Q: What does DFT-r2SCAN give for LiBa2Ge3 (Fddd)?
A: The principal EFG component Vzz at the Li site is 0.26 ×10²¹ V/m², the η of the EFG at Li is 0.06, the magnitude of CQ(Li) is 0.254 MHz and the maximum lithium nuclear quadrupole resonance (NQR) frequency is 0.127 MHz.

Task: estimate the DFT-r2SCAN result for TaVW3 (Cmcm).
Answer: principal EFG component Vzz at the Ta site -3.37 ×10²¹ V/m², η of the EFG at Ta 0.80, magnitude of CQ(Ta) 258 MHz, maximum tantalum nuclear quadrupole resonance (NQR) frequency 51.6 MHz, principal EFG component Vzz at the V site -0.74 ×10²¹ V/m² and η of the EFG at V 0.18

Task: estimate the DFT-r2SCAN result for Ba2AlUS6 (Fm-3m).
Answer: principal EFG component Vzz at the Ba site 0.00 ×10²¹ V/m², principal EFG component Vzz at the Al site 0.00 ×10²¹ V/m², principal EFG component Vzz at the S site 2.70 ×10²¹ V/m², η of the EFG at S 0.00, magnitude of CQ(S) 4.52 MHz and maximum sulfur nuclear quadrupole resonance (NQR) frequency 2.26 MHz

Task: estimate the DFT-r2SCAN result for Ta2SnB (P63/mmc).
Answer: principal EFG component Vzz at the B site 0.03 ×10²¹ V/m²

Q: What does DFT-r2SCAN give for CrGeON (Pmc21)?
A: The principal EFG component Vzz at the Cr site is -12.3 ×10²¹ V/m², the η of the EFG at Cr is 0.21, the magnitude of CQ(Cr) is 44.6 MHz, the maximum chromium nuclear quadrupole resonance (NQR) frequency is 22.4 MHz, the principal EFG component Vzz at the Ge site is -6.44 ×10²¹ V/m² and the η of the EFG at Ge is 0.63.

Task: estimate the r²SCAN+U+rVV10 result for RbMnBrCl2 (R-3m).
Answer: principal EFG component Vzz at the Br site 19.8 ×10²¹ V/m², η of the EFG at Br 0.07, magnitude of CQ(Br) 148 MHz, maximum bromine nuclear quadrupole resonance (NQR) frequency 74.0 MHz, principal EFG component Vzz at the Cl site -5.37 ×10²¹ V/m² and η of the EFG at Cl 0.63

Q: What does r²SCAN+U+rVV10 give for MoC4O4F6 (P-1)?
A: The principal EFG component Vzz at the Mo site is -4.11 ×10²¹ V/m², the η of the EFG at Mo is 0.90, the magnitude of CQ(Mo) is 2.19 MHz and the maximum molybdenum nuclear quadrupole resonance (NQR) frequency is 0.587 MHz.

Task: estimate the DFT-r2SCAN result for BaPdP2 (Cmcm).
Answer: principal EFG component Vzz at the Ba site -2.00 ×10²¹ V/m², η of the EFG at Ba 0.20, magnitude of CQ(Ba) 11.4 MHz and maximum barium nuclear quadrupole resonance (NQR) frequency 5.73 MHz

Q: What does DFT-r2SCAN give for Na3GaH6 (Cmc21)?
A: The principal EFG component Vzz at the Ga site is 4.01 ×10²¹ V/m², the η of the EFG at Ga is 0.71, the magnitude of CQ(Ga) is 16.6 MHz and the maximum gallium nuclear quadrupole resonance (NQR) frequency is 8.97 MHz.

Q: What does DFT-r2SCAN give for LaPdZnSi2 (I-4m2)?
A: The principal EFG component Vzz at the Si site is 1.79 ×10²¹ V/m² and the η of the EFG at Si is 0.58.

Q: What does DFT-r2SCAN give for Ti3AsN2 (P63/mmc)?
A: The principal EFG component Vzz at the As site is -9.38 ×10²¹ V/m², the η of the EFG at As is 0.00, the magnitude of CQ(As) is 70.6 MHz, the maximum arsenic nuclear quadrupole resonance (NQR) frequency is 35.3 MHz and the principal EFG component Vzz at the N site is 0.00 ×10²¹ V/m².

Q: What does DFT-r2SCAN give for YPt2GeSi (P4/nmm)?
A: The principal EFG component Vzz at the Si site is -1.24 ×10²¹ V/m² and the η of the EFG at Si is 0.00.

Q: What does DFT-r2SCAN give for PdBe5 (F-43m)?
A: The principal EFG component Vzz at the Pd site is 0.00 ×10²¹ V/m².

Q: What does r²SCAN+U give for LiCrGe2O6 (C2/c)?
A: The principal EFG component Vzz at the Li site is -0.125 ×10²¹ V/m², the η of the EFG at Li is 0.70, the magnitude of CQ(Li) is 0.121 MHz, the maximum lithium nuclear quadrupole resonance (NQR) frequency is 0.065 MHz, the principal EFG component Vzz at the Cr site is 1.85 ×10²¹ V/m² and the η of the EFG at Cr is 0.72.

Q: What does DFT-r2SCAN give for Ni4Cu4Ga (I4/mmm)?
A: The principal EFG component Vzz at the Ni site is 1.51 ×10²¹ V/m², the η of the EFG at Ni is 0.26, the magnitude of CQ(Ni) is 5.92 MHz, the maximum nickel nuclear quadrupole resonance (NQR) frequency is 2.99 MHz, the principal EFG component Vzz at the Cu site is -2.08 ×10²¹ V/m² and the η of the EFG at Cu is 0.72.

Q: What does DFT-r2SCAN give for Ti2MoIr (P4/mmm)?
A: The principal EFG component Vzz at the Ti site is -0.49 ×10²¹ V/m², the η of the EFG at Ti is 0.33, the magnitude of CQ(Ti) is 2.93 MHz, the maximum titanium nuclear quadrupole resonance (NQR) frequency is 0.620 MHz, the principal EFG component Vzz at the Mo site is -5.28 ×10²¹ V/m² and the η of the EFG at Mo is 0.00.

Q: What does r²SCAN+rVV10 give for RbTlS (P3m1)?
A: The principal EFG component Vzz at the Rb site is -2.17 ×10²¹ V/m², the η of the EFG at Rb is 0.00, the magnitude of CQ(Rb) is 7.02 MHz, the maximum rubidium nuclear quadrupole resonance (NQR) frequency is 3.51 MHz, the principal EFG component Vzz at the Tl site is -13.4 ×10²¹ V/m² and the η of the EFG at Tl is 0.00.

Q: What does DFT-r2SCAN give for B20 osmium monosilicide?
A: The principal EFG component Vzz at the Si site is -3.86 ×10²¹ V/m² and the η of the EFG at Si is 0.00.

Task: estimate the DFT-r2SCAN result for CsZnPO4 (cesium zinc orthophosphate) (Pna21).
Answer: principal EFG component Vzz at the Cs site 8.33 ×10²¹ V/m², η of the EFG at Cs 0.88, magnitude of CQ(Cs) 0.691 MHz, maximum cesium nuclear quadrupole resonance (NQR) frequency 0.136 MHz, principal EFG component Vzz at the Zn site 1.82 ×10²¹ V/m² and η of the EFG at Zn 0.52

Q: What does DFT-r2SCAN give for Ba4Pd3Ga (Pmm2)?
A: The principal EFG component Vzz at the Ga site is 6.97 ×10²¹ V/m², the η of the EFG at Ga is 0.23, the magnitude of CQ(Ga) is 28.8 MHz and the maximum gallium nuclear quadrupole resonance (NQR) frequency is 14.5 MHz.

Q: What does DFT-r2SCAN give for LaYRh2 (P4/mmm)?
A: The principal EFG component Vzz at the Rh site is 2.27 ×10²¹ V/m² and the η of the EFG at Rh is 0.00.

Task: estimate the r²SCAN+U result for CaCu3MnRu3O12 (R-3).
Answer: principal EFG component Vzz at the Ca site 0.02 ×10²¹ V/m², principal EFG component Vzz at the Cu site -8.34 ×10²¹ V/m², η of the EFG at Cu 0.28, magnitude of CQ(Cu) 44.4 MHz, maximum copper nuclear quadrupole resonance (NQR) frequency 22.5 MHz and principal EFG component Vzz at the Mn site -0.54 ×10²¹ V/m²

Task: estimate the DFT-r2SCAN result for InGa2Ge2 (I4/mmm).
Answer: principal EFG component Vzz at the In site -3.12 ×10²¹ V/m², η of the EFG at In 0.00, magnitude of CQ(In) 58.2 MHz, maximum indium nuclear quadrupole resonance (NQR) frequency 9.69 MHz, principal EFG component Vzz at the Ga site -1.07 ×10²¹ V/m² and η of the EFG at Ga 0.00

Task: estimate the DFT-r2SCAN result for AgGaAl2 (C2/c).
Answer: principal EFG component Vzz at the Ag site -4.43 ×10²¹ V/m², η of the EFG at Ag 0.04, principal EFG component Vzz at the Ga site -6.06 ×10²¹ V/m², η of the EFG at Ga 0.11, magnitude of CQ(Ga) 25.1 MHz and maximum gallium nuclear quadrupole resonance (NQR) frequency 12.6 MHz

Task: estimate the DFT-r2SCAN result for PbAs2O4 (lead metaarsenite) (P21/c).
Answer: principal EFG component Vzz at the Pb site -30.0 ×10²¹ V/m² and η of the EFG at Pb 0.32

Q: What does r²SCAN+U give for delafossite AgCoO2 (R-3m)?
A: The principal EFG component Vzz at the O site is 2.39 ×10²¹ V/m², the η of the EFG at O is 0.00, the magnitude of CQ(O) is 1.48 MHz and the maximum oxygen nuclear quadrupole resonance (NQR) frequency is 0.444 MHz.

Task: estimate the DFT-r2SCAN result for GdRhIn (P-62m).
Answer: principal EFG component Vzz at the Gd site -4.46 ×10²¹ V/m², η of the EFG at Gd 0.28, magnitude of CQ(Gd) 137 MHz, maximum gadolinium nuclear quadrupole resonance (NQR) frequency 69.4 MHz, principal EFG component Vzz at the In site 2.41 ×10²¹ V/m² and η of the EFG at In 0.91

Task: estimate the r²SCAN+rVV10 result for C12H15N3O7S (P21).
Answer: principal EFG component Vzz at the S site 2.03 ×10²¹ V/m², η of the EFG at S 0.96, magnitude of CQ(S) 3.40 MHz and maximum sulfur nuclear quadrupole resonance (NQR) frequency 1.94 MHz

Q: What does r²SCAN+U give for Ba2CoMoO6 (Fm-3m)?
A: The principal EFG component Vzz at the O site is 2.97 ×10²¹ V/m², the η of the EFG at O is 0.09, the magnitude of CQ(O) is 1.84 MHz and the maximum oxygen nuclear quadrupole resonance (NQR) frequency is 0.550 MHz.

Q: What does DFT-r2SCAN give for RhPt2Cu (Cmmm)?
A: The principal EFG component Vzz at the Rh site is 4.31 ×10²¹ V/m², the η of the EFG at Rh is 0.42, the principal EFG component Vzz at the Cu site is -1.12 ×10²¹ V/m², the η of the EFG at Cu is 0.17, the magnitude of CQ(Cu) is 5.93 MHz and the maximum copper nuclear quadrupole resonance (NQR) frequency is 2.98 MHz.

Q: What does DFT-r2SCAN give for FeRhIr2 (I4/mmm)?
A: The principal EFG component Vzz at the Fe site is -2.66 ×10²¹ V/m², the η of the EFG at Fe is 0.00, the principal EFG component Vzz at the Rh site is -2.67 ×10²¹ V/m² and the η of the EFG at Rh is 0.00.

Task: estimate the DFT-r2SCAN result for V11Fe (Immm).
Answer: principal EFG component Vzz at the Fe site 0.41 ×10²¹ V/m² and η of the EFG at Fe 0.08